The recoil ejection of SiF from the surface of HF/Si(100) at a coverage of 3.4 HF per nm² (starting from the clean p(2×2) buckled-dimer surface) (kick along the outward normal to the group SiF as a whole, which has 3 Si-Si bonds to the surface and whose Si lies 1.51 Å below the highest atom, 1.18 nm² cell at 0 K, one trajectory after a recoil of 8.667 eV) was studied in r2SCAN molecular dynamics, where its out-of-plane translational kinetic energy of the SiF group at time 100.3 fs equals 1.07 eV, its out-of-plane translational kinetic energy of the SiF group at time 127.3 fs equals 0.73 eV and its out-of-plane translational kinetic energy of the SiF group at time 158.8 fs equals 0.55 eV.

Within r2SCAN molecular dynamics, the recoil ejection of SiF from the surface of α-cristobalite SiO<sub>2</sub>(101) slab bearing 4.9 fluorine atoms per square nanometer (kick along the outward normal to the group SiF as a whole, which has 3 Si-O bonds to the surface and whose Si lies 1.45 Å below the highest atom, 1.63 nm² cell at 0 K, one trajectory after a recoil of 24.24 eV) is found to have an out-of-plane translational kinetic energy of the SiF group at time 5.45 fs of 21.20 eV, an out-of-plane translational kinetic energy of the SiF group at time 11.11 fs of 15.51 eV, an out-of-plane translational kinetic energy of the SiF group at time 18.4 fs of 9.99 eV, an out-of-plane translational kinetic energy of the SiF group at time 26.95 fs of 6.92 eV, an out-of-plane translational kinetic energy of the SiF group at time 37.5 fs of 5.32 eV and an out-of-plane translational kinetic energy of the SiF group at time 48.12 fs of 4.25 eV.

The recoil ejection of SiF from the surface of β-Si3N4(0001) with 6.0 F and 6.0 NH per nm² (kick 25° from the outward normal at a random open azimuth to the group SiF as a whole, which has 3 Si-N bonds to the surface and whose Si lies 1.28 Å below the highest atom, 1.50 nm² cell at 0 K, one trajectory after a recoil of 21.89 eV) was studied in r2SCAN molecular dynamics, where its out-of-plane translational kinetic energy of the SiF group at time 69.57 fs equals 1.89 eV, its out-of-plane translational kinetic energy of the SiF group at time 92.06 fs equals 0.83 eV and its out-of-plane translational kinetic energy of the SiF group at time 125.03 fs equals 0.43 eV.